According to r²SCAN on HSE06 geometries, As on the Ga site complexed with a B-on-Ga substitution (As_Ga–B_Ga) in GaAs (charge +1, spin 1/2, about Cs symmetry, nucleus: As with 4 As at 2.49 to 2.65 Å, part of the defect, 2.65 Å from the atom with the most spin) has an eQV_zz/h at the ⁷⁵As nucleus of -18.0 MHz and an integrated spin magnetization in the atom's Voronoi volume of 0.061 electrons.